Calculated properties

BaCaMgMoO6 (space group F-43m, #216) by r²SCAN (remark: doubtful) -> hole conductivity effective mass (directional harmonic mean) 1.425 mₑ
Ruddlesden-Popper Ba2SnO4 (space group I4/mmm), Li substituting for Sn, 1 in 5 by GGA-PBEsol -> substitution energy E_sub 5.47 eV
GeSiN2O (space group Cc, #9) by PBE0 -> calculated largest E_g near the Fermi energy 6.306 eV, calculated highest occupied to lowest unoccupied eigenvalue gap 6.306 eV
TeSe2 (space group C2, #5), two-dimensional crystal, 2L by LDA -> hole conductivity effective mass (directional harmonic mean) 0.620 mₑ